First-principles data

We ran HSEsol on orthorhombic LiBaBSe₃ (P2₁2₁2₁) and found that its theoretical E_g (direct) is 3.74 eV, its mass density is 4.62 g cm⁻³ and its E_hull (compound itself excluded from the hull) is 73 meV/atom.
When triclinic KMg(CO₃)(HCO₃)·H₂O (P1) is calculated with PBE0, the mass density is 2.30 g cm⁻³.
When monoclinic NaMnF₄ (C2/c) is calculated with r2SCAN+U+rVV10, the mass density is 3.57 g cm⁻³ and the E_hull (compound itself excluded from the hull) is 20 meV/atom.
When Ag2TeBr4 (P-1) is calculated with HSE06, the theoretical E_g (direct) is 1.51 eV.
When rhombohedral SrNpO₄ (R3̄m) is calculated with PBE, the mean atomic volume is 13.8 A^3/atom.
When cubic HgIn₂O₄ (Fd3̄m) is calculated with r2SCAN+rVV10, the mass density is 8.30 g cm⁻³ and the E_coh is 3.96 eV atom⁻¹.
When triclinic Mn(HPO₃)(HPO₄) (P1) is calculated with r2SCAN+U, the mass density is 2.93 g cm⁻³ and the E_hull (compound itself excluded from the hull) is 249 meV/atom.
We ran r2SCAN+rVV10 on monoclinic molybdenum dioxide (P2₁/c) and found that its formation energy per atom is -2.16 eV atom⁻¹. Experiment gives MoO2 (P21/c) a formation enthalpy of -588.9 kJ/mol (298 K).
We ran r2SCAN+rVV10 on chalcopyrite Ga₂SbAs and found that its mass density is 5.51 g cm⁻³, its E_hull (compound itself excluded from the hull) is 16 meV/atom and its E_coh is 3.29 eV atom⁻¹.
When hexagonal CaU₃Sb₂Te₃ (P6₃/mcm) is calculated with r2SCAN+rVV10, the magnetic moment is 1.03 Bohr magnetons per atom.
When Zr2BiSb3 (P21/m) is calculated with r²SCAN, the magnetic moment is 0.00 Bohr magnetons per atom.
When orthorhombic CuMnFeTe₃ (Imm2) is calculated with r²SCAN, the mean atomic volume is 27.9 A^3/atom.
When trigonal beryllium aluminate (BeAl₂O₄) (P3̄m1) is calculated with HSE06, the theoretical E_g (direct) is 8.41 eV and the mass density is 3.69 g cm⁻³. In experiments on BeAl2O4 (Pnma), the band gap is 9.0 eV (approximate value). In experiments on BeAl2O4 (chrysoberyl, Pnma), the density is 3.7 g/cm³ (from specific gravity).
We ran r2SCAN+rVV10 on Cs6Cu3Cl10 (Fmmm) and found that its mean atomic volume is 33.0 A^3/atom.
When hexagonal phosphorus pentoxide (R3c) is calculated with r2SCAN+D4, the mass density is 2.44 g cm⁻³ and the E_hull (compound itself excluded from the hull) is 59 meV/atom. Measurements on it find a density of 2.3 g/cm³ (H-form).
We ran HSE06 on rhombohedral TlYSe₂ (R3̄m) and found that its theoretical E_g (direct) is 2.60 eV.
When orthorhombic WCoP (Pnma) is calculated with r²SCAN, the frequency of the lowest Γ-point optical mode is 109 cm⁻¹ and the highest Γ-point phonon frequency without LO–TO splitting is 451 cm⁻¹.
When rhombohedral CaMgSe₂ (R3̄m) is calculated with r2SCANh, the mean atomic volume is 23.1 A^3/atom.
We ran r2SCAN+rVV10 on NaPt2AlO6 (C2/m) and found that its G-modulus is 33 GPa and its Young's modulus (Y) is 86 GPa.
When cubic Y₆Fe₁₄Co₈Al (Fm3̄m) is calculated with r²SCAN, the highest magnetic moment on any atom is 2.80 μ_B, the volume magnetization μ_0M is 1.21 T, the unsigned degree of spin polarisation at E_F is 27 % and the lowest energy among non-FM spin configurations, referenced to FM is 121 meV per magnetic atom.
We ran PBEsol, Reuss's bound at 300 K on cubic Li₂RhPb (F4̄3m) and found that its Reuss lower bound on the bulk modulus at T = 300 K from GGA-PBEsol is 73 GPa.
We ran PBE on orthorhombic thallium chromate (Tl₂CrO₄) (Fddd) and found that its formation energy per atom is -1.49 eV atom⁻¹. In the lab, Tl2CrO4 (Pnma) shows a formation enthalpy of -225.8 kcal/mol (298 K).
We ran r²SCAN on tetragonal ScCrO₄ (I4₁/a) and found that its mean atomic volume is 10.3 A^3/atom.
We ran PBE on orthorhombic Sr₄HfN₄ (Cmcm) (spin polarization neglected) and found that its formation energy per atom is -0.76 eV atom⁻¹.
We ran r²SCAN on monoclinic K₂AgCuF₆ (P2₁/c) and found that its highest magnetic moment on any atom is 1.03 μ_B, its volume magnetization μ_0M is 0.00 T and its lowest energy among non-FM spin configurations, referenced to FM is -50 meV per magnetic atom.
When rhombohedral thorium nitride fluoride (ThNF) (R3̄m) is calculated with r²SCAN, the formation energy per atom is -3.13 eV atom⁻¹.
When hexagonal ThIr₃Si₂ (P6/mmm) is calculated with r2SCAN, from the Fermi surface, the ⟨ħω_p⟩ is 5.90 eV.
We ran HSE06 on rhombohedral calcium magnesium oxide (CaMgO₂) (R3̄m) and found that its theoretical E_g (direct) is 6.12 eV.
When tetragonal ScZrAl₂ (P4/mmm) is calculated with r²SCAN (remark: the magnetic order is undecided), the highest magnetic moment on any atom is 0.30 μ_B, the volume magnetization μ_0M is 0.12 T, the unsigned degree of spin polarisation at E_F is 4 % and the lowest energy among non-FM spin configurations, referenced to FM is 3 meV per magnetic atom.
When triclinic Sm₄Fe₃PdO₁₂ (P1̄) is calculated with r²SCAN (remark: 4f moments left out), the magnetic moment is 0.20 Bohr magnetons per atom.
When tetragonal BaAl₄ (I4/mmm) is calculated with derived from the RPA on formation and cohesion (on PBEsol's orbitals), the compound formation energy per barium atom in the random phase approximation is -1.59 eV.
We ran HSE06 on tetragonal CsCuCdSe₂ (I4̄m2) and found that its theoretical E_g (direct) is 2.04 eV.